We ran r2SCAN on orthorhombic TiNb6Ge (space group Amm2) and found that its calculated electronic band gap is 0.00 eV.
We ran WC on Hg2SeTe (space group Pmmn) and found that its density of states within about 0.2 eV of the Fermi energy is 0.538 states/eV per atom.